Calculated properties

[HSE06-D3(BJ)//r2SCAN+rVV10 with a CCSD(T) cluster correction] a-SiO2 with 4.1 F atoms/nm², etch step (*O)SiF3 + HF(g) + NH3(g) → *OH + NH3(g) + SiF4(g) (HF breaking the last Si-O back bond, with NH3 as the proton's relay; once the site has reacted with 2 HF), Si site, reactant r(Si-F) = 1.56, 1.57, 1.57 Å and r(Si-O) = 1.60 Å, rupture of the 1.60 Å bond, A_cell = 1.45 nm² (remark: not checked against measurements; a proton is already shared or passed in the adsorbed state; one patch of a glass that a learned potential made; one site of one small amorphous model; the surface is metastable, as it has a lower form): co-adsorption energy of the two reactant molecules (negative if bound) = -1.20 eV
[HSE06-D3(BJ)//r2SCAN+rVV10 with a CCSD(T) cluster correction] β-phase Si3N4 (0001) surface functionalized with fluorine at 6.0 atoms/nm² and NH at 6.0 groups/nm², etch step (*N)SiF3 + HF(g) + HF(g) → *NH + HF(g) + SiF4(g) (HF breaking the last Si-N back bond, with a second HF as the proton's relay; once the site has reacted with 2 HF), cell area 1.50 nm² (remark: not checked against measurements): co-adsorption energy of the two reactant molecules (negative if bound) = -0.72 eV, reaction energy from separated reactants to separated products = -0.80 eV, energy of the adsorbed products relative to the separated reactants = -1.36 eV, total desorption energy of the two gaseous products = 0.56 eV